Simulation summary

* LiZrPtGa [F-43m], neutral Zr vacancy, 32-atom cell, from the pure elements: OFR2 (remark: doubtful: the cell isn't fully relaxed) E_f 1.84 eV
* Ca3Ag4Al7 [P-1], neutral Al vacancy (10-fold site), 28-atom cell, from the pure elements: DFT-PBEsol E_f 1.42 eV
* Ca3LaPt8 [P3m1, No. 156], neutral Pt monovacancy (V_{Pt}) (site 1 of 4), 36-atom supercell, elemental reference states: DFT-HSE06 (remark: doubtful: it includes the strain energy of another functional's geometry) E_f 1.55 eV
* MgNb2S4 [Pnnm, No. 58], neutral Nb-on-Mg antisite defect (Nb_{Mg}), 28-atom supercell, elemental reference states: DFT-r2SCAN E_f 1.81 eV
* LaY3Te4 [Cmmm, No. 65], neutral La-on-Y antisite defect (La_{Y}) (site 1 of 2), 32-atom supercell, elemental reference states: DFT-r2SCAN E_f -0.35 eV
* CdHgSSe [Pmn21], neutral S vacancy, 32-atom cell, from the pure elements: BLYP (remark: doubtful: it includes the strain energy of another functional's geometry) E_f 2.31 eV
* RhCu7 [Fm-3m, No. 225], neutral Rh-on-Cu antisite defect (Rh_{Cu}) (next to 12 Cu), 32-atom supercell, Rh-rich conditions: PET-OMat-S (machine-learned potential) E_f 0.30 eV
* MgZn2WO6 [R3], neutral H interstitial, 40-atom cell, from the pure elements: DFT-r2SCAN (remark: doubtful) E_f 0.85 eV